Simulation summary

According to HSE06, an O vacancy (charge +1; the missing O was bonded to 2 In and 1 Ga; nearest metals Ga at 1.9 Å, In at 1.9 Å, In at 2.5 Å, Zn at 3.2 Å and In at 3.5 Å) in a-InGaZnO4 at a low density of 5.53 g/cm³ (remark: not checked against measurements; a learned potential made the glass) has an E_q − ½(E_(q−1) + E_(q+1)) (> 0: charge state q never stable) of 0.96 eV.